DFT results

Within PBE+D3(BJ), Mo₄SSe₇ in P3m1 is found to have a cell volume per atom of 19.4 Å³ per atom.
Within SevenNet-l3i5 (machine-learned potential), HgNSe3 in C2/m (remark: doubtful: it includes the strain energy of another functional's geometry) is found to have a formation energy per atom of 0.44 eV per atom.
kappa-Fe₃AlC in Pm3̄m was studied in LAK (remark: doubtful: it includes the strain energy of another functional's geometry), where its formation energy per atom equals 0.27 eV per atom.
Ga4TeSe3 in P3m1 (+2.4% biaxial strain in the (0001) plane, other dimensions held) was studied in HSE06@PBE, where its theoretical minimum vertical band gap equals 0.530 eV.
YI₃ in P3̄1m (constrained to the BiI₃ lattice) was studied in HSE, where its theoretical band gap equals 3.63 eV.
Within GGA-PBEsol, Fe₂PtNi in Cmmm ((010) plane strained biaxially by -3%) is found to have a cell volume per atom of 11.9 Å³ per atom.
Within GGA-PBE, Sn₄Se₃S in Pm3̄m ((111) plane strained biaxially by +3.6%) is found to have a length of lattice vector a of 6.084 Å, a crystal density of 5.503 g/cm3, an average nearest-neighbor distance of 3.042 Å, a smallest first-neighbour distance of sulfur of 3.042 Å, a longest center-to-vertex distance in the S coordination polyhedron of 3.042 Å and a strain along the (111) plane normal of -3.424 %.
Ge₃C in P4̄m2 was studied in GGA-PBE, where its length of lattice vector a equals 3.644 Å, its c-axis length equals 5.296 Å, its crystal density equals 5.429 g/cm3, its average nearest-neighbor distance equals 2.191 Å, its smallest first-neighbour distance of carbon equals 2.123 Å and its longest center-to-vertex distance in the C coordination polyhedron equals 2.123 Å.
Within GGA-PBE, W₃Mo₂CrN₆ in C2/m is found to have a magnetic moment of 0.17 μ_B/atom.
wurtzite CdSe in P6₃mc (+1.5% strain applied along the [112̄0] axis) was studied in GGA-PBE, where its ΔE vs. the undeformed cell equals 0.853 meV per atom and its tension-positive uniaxial stress equals 0.605 GPa.
Within r²SCAN, Mg₃FeSi₂O₈ in Pmc2₁ is found to have a maximum site-projected spin moment of 3.660 μ_B.
HgMg3S4 in Cm was studied in SevenNet-0 (machine-learned potential), where its bulk modulus B equals 52 GPa.
Within PET-OMat-S (machine-learned potential), Ta₃NbC₄ in Cmmm (remark: without LO-TO splitting) is found to have a maximum zone-center phonon frequency (no LO-TO splitting) of 657 cm-1.
CoPt2Cu in R-3m was studied in PET-OMat-S (machine-learned potential), where its formation energy per atom equals -0.10 eV per atom.
Within revPBE, In₃PAsSb in Imm2 is found to have a cell volume per atom of 31.1 Å³ per atom.
Within r²SCAN, MnFeNi₆ in P4/mmm is found to have a mean density of states in a window of roughly ±0.2 eV centred on EF of 0.939 states/eV per atom, a spin polarisation near the Fermi level of -25.34 % and a maximum site-projected spin moment of 3.808 μ_B.